Simulation summary

Task: estimate the DFT-r2SCAN result for LuAg(SO4)2 [P21/m].
Answer: field gradient Vzz (Ag) 8.51 ×10²¹ V/m², field gradient's asymmetry (Ag) 0.80, field gradient Vzz (Lu) 13.5 ×10²¹ V/m², field gradient's asymmetry (Lu) 0.49, quadrupole coupling size (Lu) 1138 MHz and highest NQR line (Lu) 238 MHz

Task: estimate the r2SCAN+rVV10 result for orthorhombic Ba2ZnBiSb [Cmc21, #36].
Answer: field gradient Vzz (Zn) -1.59 ×10²¹ V/m², field gradient's asymmetry (Zn) 0.58, quadrupole coupling size (Zn) 4.70 MHz, highest NQR line (Zn) 1.33 MHz, field gradient Vzz (Bi) -40.5 ×10²¹ V/m² and field gradient's asymmetry (Bi) 0.76

Q: What does DFT-r2SCAN give for GdY3S6 [P21/m]?
A: The field gradient Vzz (Gd) is -3.73 ×10²¹ V/m², the field gradient's asymmetry (Gd) is 0.88, the quadrupole coupling size (Gd) is 115 MHz and the highest NQR line (Gd) is 64.2 MHz.

Q: What does DFT-r2SCAN give for Li2Ca3MgSi2N6 [C2/m]?
A: The field gradient Vzz (Li) is 0.132 ×10²¹ V/m², the field gradient's asymmetry (Li) is 0.83, the quadrupole coupling size (Li) is 0.128 MHz, the highest NQR line (Li) is 0.071 MHz, the field gradient Vzz (Mg) is 4.28 ×10²¹ V/m² and the field gradient's asymmetry (Mg) is 0.13.

Task: estimate the r2SCAN+U+rVV10 result for monoclinic MgCo2Cl6 [C2/m, #12].
Answer: field gradient Vzz (Mg) -1.29 ×10²¹ V/m², field gradient's asymmetry (Mg) 0.13, quadrupole coupling size (Mg) 6.18 MHz, highest NQR line (Mg) 1.85 MHz, field gradient Vzz (Co) 0.68 ×10²¹ V/m² and field gradient's asymmetry (Co) 0.17

Task: estimate the DFT-r2SCAN result for monoclinic Sc2Hf2N3 [C2/m, #12].
Answer: field gradient Vzz (Sc) -1.70 ×10²¹ V/m², field gradient's asymmetry (Sc) 0.20, quadrupole coupling size (Sc) 9.06 MHz, highest NQR line (Sc) 1.93 MHz, field gradient Vzz (Hf) 9.85 ×10²¹ V/m² and field gradient's asymmetry (Hf) 0.08

Q: What does DFT-r2SCAN give for Sc4BiAsSe2 [P2/m]?
A: The field gradient Vzz (Bi) is 5.05 ×10²¹ V/m², the field gradient's asymmetry (Bi) is 0.54, the quadrupole coupling size (Bi) is 51.6 MHz, the highest NQR line (Bi) is 8.39 MHz, the field gradient Vzz (As) is 0.71 ×10²¹ V/m² and the field gradient's asymmetry (As) is 0.33.

Q: What does DFT-r2SCAN give for monoclinic K2TiO2Se [C2/c, #15]?
A: The field gradient Vzz (Se) is -8.53 ×10²¹ V/m² and the field gradient's asymmetry (Se) is 0.55.

Task: estimate the r2SCAN+rVV10 result for rhombohedral TaSeS [R3m, #160].
Answer: field gradient Vzz (S) -2.74 ×10²¹ V/m², field gradient's asymmetry (S) 0.00, quadrupole coupling size (S) 4.59 MHz and highest NQR line (S) 2.30 MHz

Q: What does DFT-r2SCAN give for tetragonal CeMg [P4/mmm, #123]?
A: The field gradient Vzz (Mg) is -0.09 ×10²¹ V/m², the field gradient's asymmetry (Mg) is 0.00, the quadrupole coupling size (Mg) is 0.429 MHz and the highest NQR line (Mg) is 0.129 MHz.

Task: estimate the DFT-r2SCAN result for trigonal Cs2TcF6 [P-3m1, #164].
Answer: field gradient Vzz (Cs) 1.09 ×10²¹ V/m², field gradient's asymmetry (Cs) 0.00, quadrupole coupling size (Cs) 0.090 MHz, highest NQR line (Cs) 0.019 MHz, field gradient Vzz (Tc) 1.65 ×10²¹ V/m² and field gradient's asymmetry (Tc) 0.00

Task: estimate the DFT-r2SCAN result for hexagonal Ca3Mg3In2 [P-62m, #189].
Answer: field gradient Vzz (Ca) 2.17 ×10²¹ V/m², field gradient's asymmetry (Ca) 0.53, quadrupole coupling size (Ca) 2.14 MHz, highest NQR line (Ca) 0.445 MHz, field gradient Vzz (Mg) 1.65 ×10²¹ V/m² and field gradient's asymmetry (Mg) 0.26

Task: estimate the DFT-r2SCAN result for La2MgPt3Al4 [P-4m2].
Answer: field gradient Vzz (La) 9.24 ×10²¹ V/m², field gradient's asymmetry (La) 0.03, quadrupole coupling size (La) 46.0 MHz, highest NQR line (La) 9.86 MHz, field gradient Vzz (Mg) -0.41 ×10²¹ V/m² and field gradient's asymmetry (Mg) 0.00

Task: estimate the DFT-r2SCAN result for Y3TaN4 [Cmmm].
Answer: field gradient Vzz (Ta) -12.7 ×10²¹ V/m², field gradient's asymmetry (Ta) 0.24, quadrupole coupling size (Ta) 971 MHz and highest NQR line (Ta) 207 MHz

Task: estimate the r2SCAN+rVV10 result for monoclinic C2H9N4O4P [Cc, #9].
Answer: field gradient Vzz (P) 4.57 ×10²¹ V/m² and field gradient's asymmetry (P) 0.29

Q: What does r2SCAN+rVV10 give for Rb2Ba3I8 [C2/m]?
A: The field gradient Vzz (Rb) is -1.06 ×10²¹ V/m², the field gradient's asymmetry (Rb) is 0.57, the quadrupole coupling size (Rb) is 3.41 MHz and the highest NQR line (Rb) is 1.79 MHz.

Task: estimate the DFT-r2SCAN result for hexagonal KCr3Se3 [P63/m, #176].
Answer: field gradient Vzz (K) 0.66 ×10²¹ V/m², field gradient's asymmetry (K) 0.00, quadrupole coupling size (K) 0.966 MHz, highest NQR line (K) 0.483 MHz, field gradient Vzz (Cr) 2.82 ×10²¹ V/m² and field gradient's asymmetry (Cr) 0.83

Task: estimate the DFT-r2SCAN result for Cu5Zn2Si [I4/mmm].
Answer: field gradient Vzz (Zn) -0.08 ×10²¹ V/m², field gradient's asymmetry (Zn) 0.00, quadrupole coupling size (Zn) 0.247 MHz, highest NQR line (Zn) 0.074 MHz, field gradient Vzz (Si) 0.55 ×10²¹ V/m² and field gradient's asymmetry (Si) 0.00

Task: estimate the r2SCAN+rVV10 result for triclinic CdC2O4·3H2O [P-1, #2].
Answer: field gradient Vzz (Cd) 3.26 ×10²¹ V/m² and field gradient's asymmetry (Cd) 0.45

Task: estimate the r2SCAN+rVV10 result for monoclinic AgTa2Te4 [Pm, #6].
Answer: field gradient Vzz (Ag) -8.17 ×10²¹ V/m² and field gradient's asymmetry (Ag) 0.26

Q: What does DFT-r2SCAN give for tetragonal ZrMo3 [P4/mmm, #123]?
A: The field gradient Vzz (Zr) is 0.49 ×10²¹ V/m², the field gradient's asymmetry (Zr) is 0.00, the quadrupole coupling size (Zr) is 2.07 MHz and the highest NQR line (Zr) is 0.620 MHz.

Q: What does DFT-r2SCAN give for hexagonal HfTiInC [P63mc, #186]?
A: The field gradient Vzz (Hf) is 14.4 ×10²¹ V/m², the field gradient's asymmetry (Hf) is 0.00, the quadrupole coupling size (Hf) is 1177 MHz, the highest NQR line (Hf) is 252 MHz, the field gradient Vzz (Ti) is 2.02 ×10²¹ V/m² and the field gradient's asymmetry (Ti) is 0.00.

Task: estimate the DFT-r2SCAN result for tetragonal Na4ThMo4O16 [I41/a, #88].
Answer: field gradient Vzz (Na) 0.94 ×10²¹ V/m², field gradient's asymmetry (Na) 0.71, quadrupole coupling size (Na) 2.37 MHz, highest NQR line (Na) 1.28 MHz, field gradient Vzz (Th) -18.5 ×10²¹ V/m² and field gradient's asymmetry (Th) 0.00

Task: estimate the DFT-r2SCAN result for tetragonal YRuAl5 [P4/mmm, #123].
Answer: field gradient Vzz (Y) -2.36 ×10²¹ V/m² and field gradient's asymmetry (Y) 0.00